{"compound": "aqueous [Sb(NO3)(OH)2(H2O)2]", "system": "distorted square pyramidal, singlet, ligand bound by 1 O; ligand, in any protonation state: nitrate", "method": "B3LYP-D4/C-PCM with no outer waters", "Sb–ligand bond length (O donor) [angstrom]": 2.387, "shortest antimony–hydroxide bond length [angstrom]": 1.997, "maximum Sb–O bond length to a hydroxide ligand [angstrom]": 2.016, "shortest antimony–water bond length [angstrom]": 2.394, "longest Sb–O(aqua) distance [angstrom]": 2.858}